With HISS, we obtain for a Si3≡Si• dangling bond near the HfO₂/Si(001) interface (0.7 Å into the Si from interface 2, the lower (001) face of Si against HfO2, total charge 0, reaction: Si• + HF → Si-F + H) (remark: one path at one site in one model; the released atom ends up bonded, not free; the reactants have a lower arrangement; a carrier stays in the bands, so the reacting atoms have another charge; not checked against measurements) an E_FS − E_IS of -1.03 eV.
Calculations on the protonolysis reaction Ti(CH₃)Cl₃ + (CH₃)₃CNH₂ → Ti((CH₃)₃CNH)(CH₃)Cl₂ + HCl in the gas phase with transition-state theory with Eckart tunneling on r²SCAN-D4//ωB97X-D3(BJ) (remark: the same calculation in ωB97M-V missed its lab check on rates) yield a log10 rate constant (cm3 molecule-1 s-1, 100 °C, high-P limit) of -21.7, a log10 rate constant (cm3 molecule-1 s-1, 200 °C, high-P limit) of -20.3, a log10 rate constant (cm3 molecule-1 s-1, 300 °C, high-P limit) of -19.4 and a log10 rate constant (cm3 molecule-1 s-1, 400 °C, high-P limit) of -18.7.
Calculations on the ligand transfer F* + CH3COCl → Cl* + CH3COF, which hands Cl to a top Al atom (originally bonded to 3 O and 3 F) on surface-fluorinated α-Al₂O₃(0001), 15.3 F nm⁻² (lateral cell area of 1.37 nm²) with RPBE//r²SCAN+rVV10 (remark: not checked against measurements; a surface atom is also pulled from its site; the product has a lower form) yield a reaction energy from the separated reactants to the separated products of 1.84 eV and a desorption energy of the gaseous reaction product of -0.20 eV.
With r²SCAN molecular dynamics, we obtain for one impact of a neutral 50 eV Ar atom on initially bare Si(100), with buckled dimers (p(2×2)), after adding 13.5 F per nm² (incident along the normal, aimed at a point 0.1 Å from the highest Si atom, on a line that passes 1.30 Å from F 0.8 Å above the top and 1.50 Å from F 0.6 Å above the top, slab at 0 K, depths below the host's highest atom, negative above it) (remark: the slab is thin for this impact; one trajectory, not a mean) an instantaneous penetration depth of the projectile at 0.8 fs of -3.75 Å, an instantaneous penetration depth of the projectile at 5 fs of -3.10 Å, an instantaneous penetration depth of the projectile at 9.2 fs of -2.45 Å, an instantaneous penetration depth of the projectile at 13.6 fs of -1.80 Å, an instantaneous penetration depth of the projectile at 19 fs of -1.21 Å and an instantaneous penetration depth of the projectile at 20.2 fs of -1.15 Å.
With RPBE//r²SCAN+rVV10, we obtain for the reaction Ga(CH3)3(g) → Ga(CH3)2* + CH3* (dissociative adsorption; Ga(CH3)2 goes to the P atom and CH3 to the In atom) at two top atoms that face each other across a trough (bare In and bare P) on clean (110)-oriented InP surface (periodic cell with a 1.47 nm² cross section) (remark: not checked against measurements) a reactant adsorption energy (negative if bound) of 0.04 eV and a reaction energy ΔE_r with respect to the isolated reactants of 0.05 eV.
Calculations on Pt on Ga's site in zinc-blende GaAs in F-43m (charge +1, spin 1, about Cs symmetry, nucleus: As with 4 Ga at 2.45 to 2.46 Å, 6.2 Å from the atom with the most spin, mean of 2 alike, the lower in isotropic coupling's size of 2 such) with r²SCAN on HSE06 geometries (remark: the ground state is unsure; sensitive to the k-mesh; the isotropic part lacks core polarization; in a test radical the isotropic part was over 25% off the all-electron value) yield a Fermi contact hyperfine constant of ⁷⁵As of 14.9 MHz and a ⁷⁵As dipolar hyperfine coupling A_dip (A∥ = A_iso + 2A_dip) of 7.60 MHz.
With HSE06, we obtain for Hf₀.₅Zr₀.₅O₂, tetragonal, S.G. P42/nmc, cation sites 6.25% Sr and 12.5% Nb (fully relaxed, single Hf₁₃Zr₁₃Nb₄Sr₂O₆₄ SQS) (remark: the same calculation in r2SCAN+rVV10 missed its lab check; the tetragonal cell is distorted, and is tetragonal only on average) a ⟨ε^S⟩, static relative permittivity of 37.7, an ε_min^S (static, smallest principal value) of 18.9, a middle principal static relative permittivity at fixed strain of 42.2 and a highest principal static relative permittivity at constant strain of 52.0.
With DD-PBE0, we obtain for O-site N in amorphous Ga-Zn mixed oxide ([Ga]:[Zn] = 5:1) (per-site values, averaged) (remark: a learned potential made the glass; not checked against measurements, and a related check on crystals missed; the sites that gave a value needn't be typical) an energy of reaction of ½N₂ with the oxygen vacancy of charge +2 to give a filled site of charge -1 (Fermi level at the bottom of the conduction band, negative if energetically favourable) of -3.76 eV.
With r²SCAN+rVV10//rev-vdW-DF2, we obtain for the reaction 13/6 [AlCl3]2(g) + ZrI4(g) + 13/2 H2(g) → ZrAl3(s) + 4/3 AlI3(g) + 13 HCl(g) (remark: this method missed its lab check, putting depositions too far uphill) an E_elec(products) − E_elec(reactants) of 16.19 eV, a reaction Gibbs energy at 200 °C with all gaseous species at partial pressures of 1 bar of 12.81 eV, a reaction Gibbs energy at 300 °C with all gaseous species at partial pressures of 1 bar of 12.12 eV and a reaction Gibbs energy at 400 °C with all gaseous species at partial pressures of 1 bar of 11.45 eV.
Calculations on the etch step (*O)SiF3 + HF(g) → *OH + SiF4(g) (HF breaking the last Si-O back bond; once the site has reacted with 2 HF) on OH-terminated a-SiO₂, 4.1 OH/nm² (starting geometry around one Si atom: Si-F bonds of 1.56, 1.57 and 1.57 Å, Si-O bond of 1.60 Å, in a cell of 1.45 nm²) with ωB97M-V//r²SCAN+rVV10 (remark: r2SCAN+rVV10 missed its lab check on barriers; a lower path may exist; one patch of a glass that a learned potential made; one site of one small amorphous model; the surface is metastable, as it has a lower form) yield an activation energy E_a, referenced to the adsorbed state of 1.42 eV.
Calculations on the gas-phase ion-pair formation e⁻ + Fe(C6H6)(C4H6) → Fe(C6H6)⁻ + 1,3-C4H6⁺ + e⁻ (ligand: butadiene) with r²SCAN-D4//ωB97X-D3(BJ) (remark: not checked against measurements; the double hybrid and the other functionals disagree; a ground state's spin is unsure) yield an E_th (thermochemical, 0 K) of 10.73 eV.
Calculations on an O atom (neighbours Ga at 1.81 Å (which has 4 O), Ga at 1.81 Å (4 O), Zn at 2.07 Å (4 O); 3.29 Å from the defect) at an O vacancy (charge +2; the missing O was bonded to 2 Ga and 1 Zn; nearest metals Ga at 1.6 Å, Ga at 2.0 Å, Zn at 2.0 Å, Zn at 3.0 Å and Zn at 3.4 Å) in a-Ga-Zn-O (cation ratio Ga:Zn = 1:1) with r²SCAN with a full core hole (remark: such values missed their lab check; a learned potential made the glass; includes a lasting rearrangement of the glass) yield an O K-edge NEXAFS onset shift referenced to the same atom without the defect of -0.08 eV and a shift in the center of gravity of the O K-edge absorption relative to the same atom without the defect of 0.38 eV.